Simulation summary

Crystal, Space group, Method, Result
orthorhombic Sr-Au-Ga compound Sr₃Au₂Ga₃, Cmcm, DFT-r2SCAN, Au 5d electron count per atom (filled states) 9.7; centroid of the occupied Au 5d PDOS (E_F = 0) -4.81 eV; Ga 4s electron count per atom (filled states) 1.5; centroid of the occupied Ga 4s PDOS (E_F = 0) -6.09 eV; Ga 4p electron count per atom (filled states) 2.8; centroid of the occupied Ga 4p PDOS (E_F = 0) -1.88 eV
Mo2CrSi6, C222, DFT-r2SCAN, "Mo 4d electron count per atom (filled states) 5.8; molybdenum 4d band centre (filled states only, valence band top at zero) -3.63 eV; Cr 3d electron count per atom (filled states) 5.6; chromium 3d band centre (filled states only, valence band top at zero) -2.47 eV; Si 3p electron count per atom (filled states) 2.6; silicon 3p band centre (filled states only, valence band top at zero) -5.53 eV"
CsReBrCl3, Ama2, r²SCAN+rVV10, "Cl 3p electron count per atom (filled states) 5.5; chlorine 3p band centre (filled states only, valence band top at zero) -2.41 eV"
C12H23NO4, Cc, r²SCAN+rVV10, "C 2p electron count per atom (filled states) 2.9; carbon 2p band centre (filled states only, valence band top at zero) -4.24 eV; H 1s electron count per atom (filled states) 0.7; hydrogen 1s band centre (filled states only, valence band top at zero) -4.67 eV; O 2p electron count per atom (filled states) 4.7; oxygen 2p band centre (filled states only, valence band top at zero) -2.80 eV"
Ti2Fe3Si, P63/mmc, DFT-r2SCAN, Ti 3d electron count per atom (filled states) 2.9; centroid of the occupied Ti 3d PDOS (E_F = 0) -2.01 eV; Fe 3d electron count per atom (filled states) 6.8; centroid of the occupied Fe 3d PDOS (E_F = 0) -2.63 eV; Si 3p electron count per atom (filled states) 3.3; centroid of the occupied Si 3p PDOS (E_F = 0) -4.08 eV
BaPt2SbAs, P21/m, DFT-r2SCAN, Ba 5p electron count per atom (filled states) 6.0; centroid of the occupied Ba 5p PDOS (E_F = 0) -13.35 eV; Pt 5d electron count per atom (filled states) 9.1; centroid of the occupied Pt 5d PDOS (E_F = 0) -3.46 eV; Sb 5s electron count per atom (filled states) 1.7; centroid of the occupied Sb 5s PDOS (E_F = 0) -9.90 eV
Ba2Pt6ZnAs, C2/m, DFT-r2SCAN, As 4s electron count per atom (filled states) 1.6; centroid of the occupied As 4s PDOS (E_F = 0) -12.39 eV; As 4p electron count per atom (filled states) 3.7; centroid of the occupied As 4p PDOS (E_F = 0) -4.77 eV
LaIr2Al10, Cmcm, DFT-r2SCAN, La 5d electron count per atom (filled states) 2.6; centroid of the occupied La 5d PDOS (E_F = 0) -3.14 eV; La 4f electron count per atom (filled states) 0.2; centroid of the occupied La 4f PDOS (E_F = 0) -2.03 eV; Ir 5d electron count per atom (filled states) 8.2; centroid of the occupied Ir 5d PDOS (E_F = 0) -4.04 eV
Fe(NH3)2PO4, Pnma, r²SCAN+U, "Fe 3d electron count per atom (filled states) 5.6; iron 3d band centre (filled states only, valence band top at zero) -5.44 eV; P 3p electron count per atom (filled states) 1.0; phosphorus 3p band centre (filled states only, valence band top at zero) -4.84 eV; O 2p electron count per atom (filled states) 5.1; oxygen 2p band centre (filled states only, valence band top at zero) -2.63 eV"
monoclinic rubidium lithium plutonium selenide (Rb₂Li₂PuSe₄), C2/m, r²SCAN+rVV10, "Rb 4p electron count per atom (filled states) 6.0; rubidium 4p band centre (filled states only, valence band top at zero) -10.52 eV; Pu 6d electron count per atom (filled states) 2.4; Pu 5f electron count per atom (filled states) 5.1; plutonium 5f band centre (filled states only, valence band top at zero) -1.25 eV; Se 4p electron count per atom (filled states) 4.9"
monoclinic Na₃AgC₂O₆, C2/m, DFT-r2SCAN, "Ag 4d electron count per atom (filled states) 9.9; silver 4d band centre (filled states only, valence band top at zero) -2.16 eV; C 2p electron count per atom (filled states) 1.4; carbon 2p band centre (filled states only, valence band top at zero) -7.01 eV; O 2p electron count per atom (filled states) 4.9; oxygen 2p band centre (filled states only, valence band top at zero) -4.10 eV"
tetragonal calcium nickel iridium germanide (Ca₂NiIr₄Ge₃), P4̄m2, DFT-r2SCAN, Ni 3d electron count per atom (filled states) 8.8; centroid of the occupied Ni 3d PDOS (E_F = 0) -1.83 eV; Ir 5d electron count per atom (filled states) 8.2; centroid of the occupied Ir 5d PDOS (E_F = 0) -2.90 eV; Ge 4s electron count per atom (filled states) 1.5; centroid of the occupied Ge 4s PDOS (E_F = 0) -9.59 eV
orthorhombic scandium nickel phosphide (Sc₂Ni₈P), Amm2, DFT-r2SCAN, Sc 3d electron count per atom (filled states) 1.9; centroid of the occupied Sc 3d PDOS (E_F = 0) -2.48 eV; Ni 3d electron count per atom (filled states) 8.9; centroid of the occupied Ni 3d PDOS (E_F = 0) -2.14 eV; P 3p electron count per atom (filled states) 3.9; centroid of the occupied P 3p PDOS (E_F = 0) -5.32 eV
GaCrO3, C2/c, r²SCAN+U, "Ga 4s electron count per atom (filled states) 0.5; gallium 4s band centre (filled states only, valence band top at zero) -6.55 eV; Ga 4p electron count per atom (filled states) 0.7; gallium 4p band centre (filled states only, valence band top at zero) -4.51 eV; Cr 3d electron count per atom (filled states) 4.1; chromium 3d band centre (filled states only, valence band top at zero) -2.19 eV"
monoclinic scandium titanium tin carbide (Sc₄Ti₂Sn₃C₃), C2/c, DFT-r2SCAN, Sc 3d electron count per atom (filled states) 1.8; Ti 3d electron count per atom (filled states) 2.8; centroid of the occupied Ti 3d PDOS (E_F = 0) -2.26 eV; Sn 5s electron count per atom (filled states) 1.5; centroid of the occupied Sn 5s PDOS (E_F = 0) -7.26 eV; Sn 5p electron count per atom (filled states) 2.9
trigonal IrAgAsO₆, P3̄1c, DFT-r2SCAN, As 4p electron count per atom (filled states) 1.1; centroid of the occupied As 4p PDOS (E_F = 0) -6.57 eV; O 2p electron count per atom (filled states) 4.8; centroid of the occupied O 2p PDOS (E_F = 0) -4.09 eV
monoclinic Rh-Pt-Cu compound Rh₂Pt₆Cu, C2/m, DFT-r2SCAN, Rh 4d electron count per atom (filled states) 8.2; centroid of the occupied Rh 4d PDOS (E_F = 0) -2.72 eV; Pt 5d electron count per atom (filled states) 8.9; centroid of the occupied Pt 5d PDOS (E_F = 0) -3.54 eV; Cu 3d electron count per atom (filled states) 9.7; centroid of the occupied Cu 3d PDOS (E_F = 0) -2.41 eV
orthorhombic manganese ruthenium silicide (MnRu₆Si₅), Cmmm, DFT-r2SCAN, Mn 3d electron count per atom (filled states) 5.6; centroid of the occupied Mn 3d PDOS (E_F = 0) -3.05 eV; Ru 4d electron count per atom (filled states) 7.6; centroid of the occupied Ru 4d PDOS (E_F = 0) -3.28 eV; Si 3p electron count per atom (filled states) 2.6; centroid of the occupied Si 3p PDOS (E_F = 0) -5.24 eV
Na2Li3TlI6, C2/m, r²SCAN+rVV10, "Tl 6s electron count per atom (filled states) 2.0; thallium 6s band centre (filled states only, valence band top at zero) -4.07 eV; Tl 6p electron count per atom (filled states) 1.1; I 5p electron count per atom (filled states) 5.6; iodine 5p band centre (filled states only, valence band top at zero) -1.93 eV"
tetragonal barium scandium antimonide (BaSc₂Sb₂), I4/mmm, r²SCAN+rVV10, Ba 5p electron count per atom (filled states) 6.0; centroid of the occupied Ba 5p PDOS (E_F = 0) -14.39 eV; Sc 3d electron count per atom (filled states) 1.9; centroid of the occupied Sc 3d PDOS (E_F = 0) -1.69 eV; Sb 5s electron count per atom (filled states) 1.7; centroid of the occupied Sb 5s PDOS (E_F = 0) -9.56 eV
triclinic C₁₅H₁₇N₃O₂S, P1̄, r²SCAN+rVV10, "C 2p electron count per atom (filled states) 2.8; carbon 2p band centre (filled states only, valence band top at zero) -5.27 eV; H 1s electron count per atom (filled states) 0.6; hydrogen 1s band centre (filled states only, valence band top at zero) -5.80 eV; O 2p electron count per atom (filled states) 4.4; oxygen 2p band centre (filled states only, valence band top at zero) -4.05 eV"
orthorhombic Ag₅PSe₄Cl₂, Amm2, DFT-r2SCAN, "Ag 4d electron count per atom (filled states) 9.9; silver 4d band centre (filled states only, valence band top at zero) -3.00 eV; P 3p electron count per atom (filled states) 3.0; Se 4p electron count per atom (filled states) 4.6; selenium 4p band centre (filled states only, valence band top at zero) -2.90 eV; Cl 3p electron count per atom (filled states) 5.6"
monoclinic AlInZnTe₂Se₂, C2, r²SCAN+rVV10, "Zn 3d electron count per atom (filled states) 10; zinc 3d band centre (filled states only, valence band top at zero) -6.92 eV; In 5s electron count per atom (filled states) 1.1; indium 5s band centre (filled states only, valence band top at zero) -6.15 eV; In 5p electron count per atom (filled states) 1.7; Al 3p electron count per atom (filled states) 1.7"
trigonal hafnium titanium bismuth phosphide (HfTiBiP), P3̄m1, DFT-r2SCAN, Hf 5d electron count per atom (filled states) 3.2; centroid of the occupied Hf 5d PDOS (E_F = 0) -2.96 eV; Ti 3d electron count per atom (filled states) 3.0; centroid of the occupied Ti 3d PDOS (E_F = 0) -2.05 eV; Bi 6s electron count per atom (filled states) 1.7; centroid of the occupied Bi 6s PDOS (E_F = 0) -11.26 eV
hexagonal yttrium manganese antimonide (Y₆MnSb₂), P6̄2m, r²SCAN+rVV10, Sb 5p electron count per atom (filled states) 3.9; centroid of the occupied Sb 5p PDOS (E_F = 0) -3.26 eV
MnF5, P21, r²SCAN+U+rVV10, "Mn 3d electron count per atom (filled states) 4.5; manganese 3d band centre (filled states only, valence band top at zero) -4.12 eV; F 2p electron count per atom (filled states) 5.4; fluorine 2p band centre (filled states only, valence band top at zero) -2.27 eV"
orthorhombic YSeCl, Pmmn, r²SCAN+rVV10, "Y 4d electron count per atom (filled states) 1.7; Se 4p electron count per atom (filled states) 4.7; selenium 4p band centre (filled states only, valence band top at zero) -1.54 eV; Cl 3p electron count per atom (filled states) 5.4; chlorine 3p band centre (filled states only, valence band top at zero) -3.07 eV"
Mn2Co2Pd2GaAl, P-4m2, DFT-r2SCAN, Ga 4s electron count per atom (filled states) 1.2; centroid of the occupied Ga 4s PDOS (E_F = 0) -7.30 eV; Ga 4p electron count per atom (filled states) 2.7; centroid of the occupied Ga 4p PDOS (E_F = 0) -3.60 eV; Al 3p electron count per atom (filled states) 2.6; centroid of the occupied Al 3p PDOS (E_F = 0) -3.55 eV
trigonal silver manganese fluoride (Ag₂MnF₈), P3̄m1, r²SCAN+U, "Ag 4d electron count per atom (filled states) 9.3; silver 4d band centre (filled states only, valence band top at zero) -1.96 eV; Mn 3d electron count per atom (filled states) 4.6; manganese 3d band centre (filled states only, valence band top at zero) -4.01 eV; F 2p electron count per atom (filled states) 5.6; fluorine 2p band centre (filled states only, valence band top at zero) -2.71 eV"
monoclinic nickel palladium antimonide (NiPdSb₆), C2/m, r²SCAN+rVV10, Ni 3d electron count per atom (filled states) 8.9; centroid of the occupied Ni 3d PDOS (E_F = 0) -2.66 eV; Pd 4d electron count per atom (filled states) 9.2; centroid of the occupied Pd 4d PDOS (E_F = 0) -4.23 eV; Sb 5s electron count per atom (filled states) 1.7; centroid of the occupied Sb 5s PDOS (E_F = 0) -9.66 eV
trigonal rubidium sodium cobalt chloride (Rb₃NaCo₂Cl₈), P3̄m1, r²SCAN+U+rVV10, "Rb 4p electron count per atom (filled states) 6.0; rubidium 4p band centre (filled states only, valence band top at zero) -9.09 eV; Co 3d electron count per atom (filled states) 7.2; cobalt 3d band centre (filled states only, valence band top at zero) -2.68 eV; Cl 3p electron count per atom (filled states) 5.7; chlorine 3p band centre (filled states only, valence band top at zero) -1.65 eV"
monoclinic Rh-Ga-Al compound Rh₂GaAl₈, C2/m, DFT-r2SCAN, Rh 4d electron count per atom (filled states) 8.5; centroid of the occupied Rh 4d PDOS (E_F = 0) -3.42 eV; Ga 4s electron count per atom (filled states) 1.0; centroid of the occupied Ga 4s PDOS (E_F = 0) -6.55 eV; Ga 4p electron count per atom (filled states) 2.3; centroid of the occupied Ga 4p PDOS (E_F = 0) -4.29 eV